formula	symmetry	case	method	remark	result
amorphous InGaZnO4 (cooled at 3 K/ps)	-	O atom (bonded to 1 In and 3 Zn; 3.03 Å from the defect) at an O vacancy holding one H (charge -1; as H on metal; the missing O was bonded to 2 In and 1 Zn; nearest metals Zn at 1.4 Å, Ga at 1.5 Å, In at 2.4 Å, Zn at 2.9 Å and Zn at 3.5 Å)	LAK on r2SCAN geometries	such values missed their lab check; a learned potential made the glass; metals trap two of the electrons, and in HSE06 such forms are almost never as stable as charge +1	quadrupole coupling C_Q of ¹⁷O -2.28 MHz
alpha-quartz SiO2	P3221	interstitial iron, total magnetic moment 3 μB for q = +1 and 4 μB for q = 0, metastable configuration at q = +1	DD-r2SCAN	from an extrapolated curve; such values missed their lab check	relaxation energy (charge 0, from the geometry of charge +1) 2.68 eV
bare Ru(0001)	-	reaction HfCpCl3 → Hf(C5H5)Cl2* + Cl* (HfCpCl3 = trichloro(cyclopentadienyl)hafnium) at a full inhibitor layer of bis(dimethylamino)dimethylsilane (bound by SiMe2(NMe2)2 → SiC6H17N2* + ½ H2; 1.9 per nm²), 1.57 nm² cell	r2SCAN+rVV10	the inhibitors move aside, over an unknown barrier	Bader charge of the reacting Hf atom at the transition state 2.02 e; Bader charge of the reacting Cl atom at the transition state -0.61 e